First-principles data

| crystal | symmetry | functional | formation energy [eV/atom] |
|---|---|---|---|
| UAsSe | P4/nmm | r²SCAN+rVV10 | -1.32 |